First-principles data

dissociation of adsorbed Mo(NO) into Mo* and NO* on Mo(110) was studied in harmonic transition-state theory on r²SCAN+rVV10//rev-vdW-DF2 (remark: the same calculation in rev-vdW-DF2 missed its lab check on barriers), where its log10 of the backward rate constant in site⁻¹ s⁻¹ at 300 °C and unit coverages equals 7.3. Within ωB97X-D3(BJ), the MoOCl$_{4}$ + Al(C$_{2}$H$_{5}$)$_{3}$ → MoO(C$_{2}$H$_{5}$)Cl$_{3}$ + Al(C$_{2}$H$_{5}$)$_{2}$Cl ligand-exchange transition state in the gas phase (on the singlet surface) is found to have a magnitude of the imaginary wavenumber of 90 cm-1 and a Hirshfeld fragment charge (first reactant) of -0.01 e. A surface Co atom (bonded to 7 Si, and to Cl and Ti of the adsorbate; 0.4 Å below the adsorbate-free surface's top heavy atom) beside reacted TiCl4 (split into Cl3Ti (on Co and Si) and Cl (on Co and Si)) on bare CoSi$_{2}$(111) slab whose topmost trilayer is Si–Co–Si (adsorption density 0.91 nm⁻²) was studied in PBEsol ΔSCF on r²SCAN+rVV10 geometries (remark: its lab check passed, but had no case like this; its calibration, in a metal, may not carry over; other products may be lower), where its binding energy E$_{b}$ of the cobalt 2p3/2 level with respect to the Fermi energy after calibration to one experimental line equals 778.49 eV. Within r²SCAN+rVV10//rev-vdW-DF2, CH$_{3}$CH$_{2}$CH$_{2}$CH$_{3}$(ads) → CH$_{3}$CH$_{2}$CH$_{2}$CH$_{2}$(ads) + H(ads) on the W(110) surface (remark: the same calculation in rev-vdW-DF2 missed its lab check) is found to have a barrier height from the adsorbed reactant to the transition state of 0.64 eV and an energy of the activated complex relative to the reactant in the gas phase of 0.04 eV. Within PBEsol (partly with r²SCAN force constants) + T-matrix and Boltzmann transport, substitutional Mo on the C site in 3C-SiC (F$\bar{4}$3m) (q = +2, Mo relaxed off-site, no electron–phonon scattering) (remark: the same calculation in r2SCAN missed its lab check on dopants that give free carriers; the defect's scattering is probably a little low; may not be converged in the phonon mesh; from a small supercell, whose images affect the defect strongly) is found to have a defect density threshold for 10% suppression of κ$_{ph}$ at T = 300 K of 1.3e+18 cm⁻³ and a defect density threshold for 50% suppression of κ$_{ph}$ at T = 300 K of 2.7e+19 cm⁻³. Ge-alloyed polar Pca2₁ Hf$_{0.5}$Zr$_{0.5}$O$_{2}$ with Ge on 6.25% of cation sites (biaxially strained (-3%) (001) film, one Hf$_{15}$Zr$_{15}$Ge$_{2}$O$_{64}$ special quasi-random supercell, monodomain state, direction 1 the long axis and direction 3 the polar axis, with P measured from fluorite) was studied in r2SCAN (remark: not checked against measurements), where its elastic tensor component C$_{11}$ equals 450 GPa, its elastic tensor component C$_{22}$ equals 384 GPa, its elastic tensor component C$_{33}$ equals 391 GPa, its elastic tensor component C$_{23}$ equals 157 GPa, its elastic tensor component C$_{13}$ equals 134 GPa and its elastic tensor component C$_{12}$ equals 203 GPa. a bilayer of α-In2Se3-type Ga2S3 (fourfold side up) on α-In2Se3-type Ga2S3 (fourfold side down) sliding from AbBcA BaCcB to AbBcA CbAaC stacking (site letters run upward through the stack, cations lowercase and anions uppercase) was studied in LDA (remark: not checked against measurements), where its in-plane lattice parameter a constrained to the monolayer value equals 3.554 angstrom, its change in the electrostatic potential step (top vacuum minus bottom vacuum) equals -89.7 mV, its 2D switchable OOP polarization (half the absolute change in dipole moment per area) equals 0.397 pC/m, its maximum shear stress along the interlayer sliding path equals 347 MPa, its 2D elastic stiffness constant C$_{11}$ of the monolayer equals 113.6 N/m and its 2D elastic stiffness constant C$_{12}$ of the monolayer equals 42.7 N/m. The reaction Zr* + 4 F* + THF(g) → Zr vacancy + ZrF4(THF)(g) at a top Zr atom (originally bonded to 6 F) on beta-ZrF$_{4}$ (100) (surface unit cell of 1.54 nm²) was studied in RPBE//r²SCAN+rVV10 (remark: not checked against measurements), where its energy of the overall reaction per atom removed equals 0.17 eV. The reaction O-[C3H9Si]* + MoO2Br2 → O-MoO2Br* + [C3H9Si]Br at a full inhibitor layer of (dimethylamino)trimethylsilane (bound by SiMe3(NMe2) + H* → SiC3H9* + C2H7N; 2.8 per nm²), less one molecule per cell, on a-SiO$_{2}$ slab with 4.1 surface OH per nm² (1.45 nm² surface unit cell) was studied in r²SCAN+rVV10 (remark: not checked against measurements; one patch of a glass that a learned potential made; the slab has a lower form), where its E$_{TS}$ − E(separated reactants) equals 1.06 eV, its E$_{TS}$ − E$_{IS}$, with the adsorbed state as initial state (IS) equals 1.61 eV, its final-state energy with products adsorbed, relative to reactants at infinite separation equals -0.28 eV and its ΔE$_{r}$ for non-interacting reactants going to non-interacting products equals 0.32 eV. an extra Sn atom in amorphous Ta50Si20N30 (relaxed from the largest voids, mean over sites) was studied in RPBE on r²SCAN geometries (remark: the same calculation in r2SCAN missed its lab check; a learned potential made the glass; single hops understate the barrier to diffusion), where its smallest single-jump activation barrier equals 1.68 eV and its insertion energy at the transition state of the easiest hop, with respect to bulk Sn equals 3.46 eV. Within B2GP-PLYP-D3(BJ)//ωB97X-D3(BJ), the dissociative attachment of a free electron to IrO(OH)$_{2}$ (gas phase, products Ir(OH)$_{2}$⁻ and O) (remark: not checked against measurements) is found to have an E$_{th}$ (thermochemical, 0 K) of 3.09 eV. Within rev-vdW-DF2, Co$_{2}$Al$_{5}$ (P6$_{3}$/mmc) is found to have an ω$_{max}$ (no LO–TO splitting) of 451 cm-1, a zero-point vibrational energy of 0.047 eV atom⁻¹ and a S$_{vib}$ at 298 K per mole of formula units of 163.9 J/(mol K).